{"formula": "3C-GaP", "case": "complex of cadmium replacing gallium and the phosphorus vacancy (CdGa–VP), lowest-energy configuration for each charge state", "xc": "hybrid DFT (HSE06)", "remark": "it may have changed its form; not checked against measurements", "change in defect formation energy at +2% biaxial strain in the (001) plane, most favorable orientation, charge state -1, Fermi level at the VBM [meV]": -96}
{"formula": "zinc-blende GaAs", "sg": "F-43m", "case": "nickel replacing gallium (NiGa), lowest-energy configuration for each charge state", "xc": "hybrid DFT (HSE06)", "remark": "a charge isn't stable at this strain", "formation energy relative to the unstrained crystal at +2% biaxial strain in the (001) plane, most stable orientation, defect charge 0 [meV]": 33}